gaseous Zr(OMe)3(OSiMe3)⁺ (doublet, cation of: trimethoxo(trimethylsiloxo)zirconium) was studied in ωB97X-D3(BJ), where its Hirshfeld α−β population on the OSiMe3 ligand equals 0.99.